Computed values

- non-crystalline InGaZnO₄, O atom (bonded to 3 Ga; 2.89 Å from the defect) at an O vacancy holding one H (charge +1; as H on metal; the missing O was bonded to 1 In, 1 Ga and 1 Zn; nearest metals Ga at 1.8 Å, Zn at 2.1 Å, In at 2.4 Å, Zn at 3.0 Å and Ga at 3.5 Å): r²SCAN (remark: such values missed their lab check; a learned potential made the glass; includes a lasting rearrangement of the glass) NQCC C_Q for ¹⁷O 6.04 MHz, η (EFG) 0.28